Calculated properties

formula	symmetry	system	functional	remark	result
Lu3AlO6	R-3	(21-31) surface plane	DFT-PBEsol	may be polar	surface energy σ 1.38 J m⁻²
Ca4As2S	I-42d	-	G0W0@HSE06	-	minimum direct energy gap E_g from HSE06-based G₀W₀ 2.97 eV; minimum direct gap minus fundamental gap (G0W0 on HSE06) 0.00 eV
Li2BeGeS4	I-42m	-	DFT-r2SCAN	-	G 27 GPa; Young's modulus of elasticity 70 GPa
KInO2	R-3m	-	AFQMC on the volume (with the RPA's size correction)	-	AFQMC bulk modulus 102.3 GPa; AFQMC equilibrium volume 14.31 Å³ per atom; volume correction ΔV/V from AFQMC 0.1 %